DFT results

When Sr2GaWO6 [P21/c] is calculated with r2SCAN+U and HSE06, the maximum polar-mode LO frequency ω_LO is 770 cm-1.